At the rev-vdW-DF2 level, Al(CH3)3I adsorbed on Al-terminated D023-ZrAl3(110) (remark: an adsorbate has partly split) shows a shortest bond from adsorbate I to surface Al of 2.84 Å, a longest Al-C bond length within the adsorbate of 2.00 Å and a Al-I bond length within the adsorbate of 3.07 Å.